Within DFT (r2SCAN), LaMg5Sn2 in Immm is found to have a wavelength of the dip in R(λ) of 580 nm and a R at the reflectance dip of 56 %.

orthorhombic ordered Hf₁.₅Ti₁.₅In in Immm was studied in DFT (r2SCAN), where its plasma frequency ω_p equals 2.81 eV, its root mean square (RMS) electron velocity on the Fermi surface equals 2.79 ×10⁵ m/s, its product of resistivity and mean free path equals 19.5 ×10⁻¹⁶ Ω m², its ħω_p,min equals 2.47 eV, its maximum plasma frequency equals 3.09 eV and its ρλ along the most favorable axis equals 14.8 ×10⁻¹⁶ Ω m².

Within DFT (r2SCAN), tetragonal Hf₃Rh₂C₂ in I4/mmm is found to have a heat of formation of -0.97 eV per atom.

monoclinic Sr₂Sn₂As₂P in C2/m was studied in r2SCAN+rVV10, where its bulk modulus B equals 46 GPa.

Within r2SCAN+rVV10, 119Sn Mössbauer spectroscopy of tetragonal In₂SnTe₄ in I-4 is found to have an isomer shift (IS) at the Sn site relative to CaSnO₃ or SnO₂ of 3.66 mm/s, a quadrupolar splitting for Sn of -0.59 mm/s, an electric field gradient V_zz at Sn of 7.09 ×10²¹ V/m² and a (V_xx − V_yy)/V_zz at the Sn site of 0.00.

CaYPtSi3 in Imm2 was studied in DFT (r2SCAN), where its absorption cross section per particle volume (C_abs/V) for a small sphere immersed in water, 400 to 700 nm equals 15 μm²/μm³ and its absorption cross section per particle volume (C_abs/V) for a small sphere immersed in water, 700 to 1350 nm equals 7.2 μm²/μm³.

Within r2SCAN+rVV10, triclinic C₇H₇IN₂O₃ in P-1 is found to have an elastic stiffness constant C45 of -7.6 GPa, an elastic stiffness constant C46 of 2.0 GPa and an elastic stiffness constant C56 of -5.2 GPa.

Within r2SCAN+rVV10, Ba2Pd4InBi3 in P-4m2 is found to have a real dielectric function ε_1(633 nm) of -6.7 and an imaginary part of the dielectric constant at a wavelength of 633 nm of 9.0.

monoclinic Sr₄Pd₂Au in Cm was studied in DFT (r2SCAN), where its plasma frequency ω_p equals 2.42 eV, its root mean square (RMS) electron velocity on the Fermi surface equals 4.28 ×10⁵ m/s, its product of resistivity and mean free path equals 39.1 ×10⁻¹⁶ Ω m², its ħω_p,min equals 1.87 eV, its maximum plasma frequency equals 2.84 eV and its ρλ along the most favorable axis equals 29.4 ×10⁻¹⁶ Ω m².

Within DFT (r2SCAN), tetragonal BaSrTi₂N₄ in P4mm is found to have an absolute value of the nuclear quadrupole coupling constant of strontium of 48.2 MHz and a Sr NQR frequency ν_NQR (highest line) of 8.03 MHz.

Within r2SCAN+rVV10, Tl2TcI4Cl2 in C2/m is found to have a net spin moment of 0.00 Bohr magnetons per atom.

Within DFT (r2SCAN), orthorhombic YMn₂AlC in Cmcm is found to have an electric field gradient V_zz at Y of -1.82 ×10²¹ V/m², a (V_xx − V_yy)/V_zz at the Y site of 0.58, an electric field gradient V_zz at Mn of 4.52 ×10²¹ V/m², a (V_xx − V_yy)/V_zz at the Mn site of 0.94, an absolute value of the nuclear quadrupole coupling constant of manganese of 36.1 MHz and a Mn NQR frequency ν_NQR (highest line) of 9.63 MHz.

rhombohedral Cd₃In₂S₆ in R3 was studied in r2SCAN+rVV10 shifted to the HSE06 gap, where its n_o(589 nm) equals 2.46 and its refractive index along the c axis at 589 nm equals 2.50.

Ba2Gd2Si4O13 in C2/c was studied in hybrid DFT (HSE06), where its calculated band gap E_g equals 6.65 eV.

orthorhombic Fe₅B₆ in Cmmm was studied in DFT (r2SCAN), where its interband imaginary permittivity ε″ at 3 eV equals 13 and its interband imaginary permittivity ε″ at 5 eV equals 8.5.

monoclinic SrTcN₃ in C2/c was studied in DFT (r2SCAN), where its nearest-neighbour bond length d(Tc–N) equals 1.71 Å and its nearest-neighbour bond length d(Sr–N) equals 2.51 Å.

tetragonal HfCuP₂ in P4/nmm was studied in DFT (r2SCAN), where its interband imaginary permittivity ε″ at 0.5 eV equals 19, its interband imaginary permittivity ε″ at 0.75 eV equals 14, its interband imaginary permittivity ε″ at 1 eV equals 16, its interband imaginary permittivity ε″ at 1.25 eV equals 17, its interband imaginary permittivity ε″ at 1.5 eV equals 21 and its interband imaginary permittivity ε″ at 2 eV equals 20.

Within DFT (r2SCAN), monoclinic Sr₂LaNi₄Ga₂ in C2/m is found to have an interband imaginary permittivity ε″ at 0.5 eV of 69, an interband imaginary permittivity ε″ at 0.75 eV of 38, an interband imaginary permittivity ε″ at 1 eV of 29, an interband imaginary permittivity ε″ at 1.25 eV of 21, an interband imaginary permittivity ε″ at 1.5 eV of 19 and an interband imaginary permittivity ε″ at 2 eV of 13.

Within r2SCAN+SOC, monoclinic SnSb₄Se₇ in P2₁/m is found to have a valence-band spin splitting Δ_v of 0.00 meV, a valence-band spin-splitting coefficient α of 0.00 eV Å, a conduction-band spin splitting Δ_c of 0.00 meV and a spin-splitting coefficient α for conduction electrons of 0.00 eV Å.

Within hybrid DFT (HSE06), O in P42/mnm is found to have a calculated band gap E_g of 4.45 eV.

hexagonal Y₃NiHg₂In₃ in P-62m was studied in DFT (r2SCAN), where its nearest-neighbour bond length d(Ni–In) equals 2.73 Å, its nearest-neighbour bond length d(Hg–In) equals 2.97 Å and its nearest-neighbour bond length d(Y–Ni) equals 3.00 Å.

Within DFT (r2SCAN), tetragonal Rh₅IrPd₂ in I4/mmm is found to have a plasma frequency ω_p of 6.58 eV, a root mean square (RMS) electron velocity on the Fermi surface of 4.25 ×10⁵ m/s, a product of resistivity and mean free path of 5.29 ×10⁻¹⁶ Ω m², a ħω_p,min of 5.97 eV, a maximum plasma frequency of 6.87 eV and a ρλ along the most favorable axis of 4.84 ×10⁻¹⁶ Ω m².

tetragonal Fe₂Rh₃Zn in P4/mmm was studied in DFT (r2SCAN), where its worst-axis resistivity scaling figure of merit ρ_0 × λ equals 29.4 ×10⁻¹⁶ Ω m² and its charge-current spin polarization P_j equals 66 %.

tetragonal TiBi in P4/nmm was studied in r2SCAN+rVV10, where its absolute value of the nuclear quadrupole coupling constant of bismuth equals 267 MHz and its Bi NQR frequency ν_NQR (highest line) equals 44.5 MHz.